formula & system & functional & remark & ¹⁷O quadrupolar coupling constant C_Q [MHz] \\
\hline
amorphous InGaZnO4 generated with a cooling rate of 270 K/ps & O atom (bonded to 2 In and 2 Zn; 2.79 Å from the defect) at interstitial H (charge +1; as a hydroxyl; nearest metals Zn at 2.4 Å, In at 2.6 Å, Ga at 2.6 Å, In at 2.8 Å and In at 2.9 Å) & HSE06 on r2SCAN geometries & such values missed their lab check; a learned potential made the glass & -0.97 \\